{"formula": "V_O in a-In-W-O (In:W = 14:1)", "xc": "r²SCAN", "remark": "a learned potential made the glass; not checked against measurements", "site-to-site spread (SD) of the lowest single-jump vacancy barrier, q = +2 [eV]": 0.31}
{"formula": "V_O in a-In-Sn-O (In:Sn = 9:1)", "xc": "HSE06 (relaxed in HSE06)", "remark": "a learned potential made the glass; not checked against measurements", "site-to-site spread (SD) of the lowest single-jump vacancy barrier, q = +2 [eV]": 0.26}
{"formula": "O interstitial in 5:1:3 (In:Ga:Zn) amorphous In-Ga-Zn oxide", "xc": "DD-PBE0", "remark": "a learned potential made the glass; not checked against measurements; it may sooner change its charge at most sites; a lower hop is often missed", "standard deviation over sites of the lowest single-hop barrier (charge -2, the spare oxide ion moves on) [eV]": 0.20, "standard deviation over sites of the lowest single-hop barrier (charge 0, the O-O bond passes to another pair of O) [eV]": 0.27}
{"formula": "amorphous tin zinc oxide (Sn:Zn = 2:1 in atomic ratio) with interstitial hydrogen", "xc": "HSE06 (relaxed in HSE06)", "remark": "a learned potential made the glass; not checked against measurements", "σ over sites of the lowest single-hop barrier, proton hopping to another O, charge +1 [eV]": 0.16}
{"formula": "V_O in a-In-Sb-O (In:Sb = 5:1)", "xc": "DD-PBE0", "remark": "a learned potential made the glass; not checked against measurements", "site-to-site spread (SD) of the lowest single-jump vacancy barrier, q = +2 [eV]": 0.22}
{"formula": "one F atom replacing one O atom in amorphous In-Ga-Zn oxide (In:Ga:Zn atomic ratio 1:4:1)", "xc": "DD-PBE0", "remark": "a learned potential made the glass; not checked against measurements; a lower hop is often missed; one hop doesn't show how mobile it is", "site-to-site σ of the lowest single-hop barrier, F moving in charge state +1 [eV]": 0.62}
{"formula": "amorphous indium yttrium oxide (In:Y = 5:1 in atomic ratio) with interstitial hydrogen", "xc": "r²SCAN", "remark": "a learned potential made the glass; not checked against measurements", "σ over sites of the lowest single-hop barrier, proton hopping to another O, charge +1 [eV]": 0.25}
{"formula": "interstitial H in amorphous In-W-Zn oxide (In:W:Zn = 3:1:2)", "xc": "HSE06", "remark": "a learned potential made the glass; not checked against measurements", "σ over sites of the lowest single-hop barrier, proton hopping to another O, charge +1 [eV]": 0.29, "std. dev. over sites of the lowest single-hop barrier, H from metal to hydroxyl, charge -1 [eV]": 0.28}
{"formula": "an O vacancy in amorphous In-Ti oxide (In:Ti = 5:1)", "xc": "r²SCAN", "remark": "a learned potential made the glass; not checked against measurements", "site-to-site spread (SD) of the lowest single-jump vacancy barrier, q = +2 [eV]": 0.32}
{"formula": "amorphous tin zinc oxide (Sn:Zn = 1:2 in atomic ratio) with interstitial hydrogen", "xc": "HSE06", "remark": "a learned potential made the glass; not checked against measurements; in r2SCAN it would probably ionise first at some sites", "spread (1σ) over sites in the smallest single-hop diffusion barrier of H among the cations, charge state -1 [eV]": 0.37}
{"formula": "Cl_O defect in a-In-Zn-O (In/Zn = 2/1)", "xc": "HSE06 (relaxed in HSE06)", "remark": "a learned potential made the glass; not checked against measurements; only 4 of 8 sites gave a value; a lower hop is often missed; one hop doesn't show how mobile it is; the sites that gave a value needn't be typical", "site-to-site σ of the lowest single-hop barrier, Cl moving in charge state +1 [eV]": 0.96}
{"formula": "H interstitial in 3:1:2 (In:Sn:Zn) amorphous In-Sn-Zn oxide", "xc": "HSE06 (relaxed in HSE06)", "remark": "a learned potential made the glass; not checked against measurements", "σ over sites of the lowest single-hop barrier, proton hopping to another O, charge +1 [eV]": 0.21}
{"formula": "H interstitial in 1:2:4 (Ga:Sn:Zn) amorphous Ga-Sn-Zn oxide", "xc": "DD-PBE0", "remark": "a learned potential made the glass; not checked against measurements", "σ over sites of the lowest single-hop barrier, proton hopping to another O, charge +1 [eV]": 0.29, "spread (1σ) over sites in the smallest single-hop diffusion barrier of H among the cations, charge state -1 [eV]": 0.41}
{"formula": "O at an interstitial site in a-InGaZnO4", "xc": "r²SCAN", "remark": "a learned potential made the glass; not checked against measurements; it may sooner change its charge at some sites; a lower hop is often missed", "standard deviation over sites of the lowest single-hop barrier (charge -2, the spare oxide ion moves on) [eV]": 0.28}